First-principles data

crystal & space group & system & functional & remark & result \\
\hline
D019 Ti3Sn & P63/mmc & +2% biaxial strain in the (0001) plane, other dimensions held & PBEsol & doubtful: the average over energy may be far from the value at the Fermi level itself, and can even change the other way & DOS within ~0.2 eV of E$_F$ 1.136 states/eV per atom \\
Ge3SeTe2 & P3m1 & - & GW (G₀W₀@HSE06) & - & calculated direct band gap 0.840 eV \\
trigonal ordered Zr$_{0.75}$Ti$_{0.25}$As & P3m1 & - & rSCAN & - & cell volume per atom 19.6 A^3/atom \\
hexagonal UAgSn & P6$_3$/mmc & - & PBEsol & - & magnetic moment 0.92 μ_B/atom \\
trigonal Ti$_6$In$_2$N & P$\bar{3}$m1 & under an applied pressure of 1.5 GPa & SOGGA & - & DOS within ~0.2 eV of E$_F$ 1.187 states/eV per atom \\
ZrS3 & Cmcm & +1.5% uniaxial strain along [001] & HSE06+D3 & - & cell volume per atom 21.6 A^3/atom \\
HfPd4Al3 & R-3m & - & HSE06 & - & calculated band gap 0.00 eV \\
SnGe2SiSe8 & P-4 & +1% biaxial strain in the (100) plane, other dimensions held & HSE06 & - & calculated band gap 2.73 eV \\
trigonal In$_4$Ga$_2$Se$_5$S & P3m1 & - & rev-vdW-DF2 & doubtful: the gap is so narrow that the bands may be inverted & CBM effective mass 0.06 mₑ \\
tetragonal Sc$_2$CrNi$_9$ & P4/mmm & +1.5% uniaxial strain parallel to [001] & PBEsol & - & magnetic moment 0.07 μ_B/atom \\
Ti2NbSb & Ama2 & -1.5% biaxial strain in the (001) plane & r²SCAN & - & maximum distance from Ti to its first-shell neighbors 3.393 Å; relative change in the (001) interplanar spacing 1.860 % \\
orthorhombic Mn$_2$C & Pnnm & - & MS-PBEl & doubtful & cell volume per atom 10.3 A^3/atom \\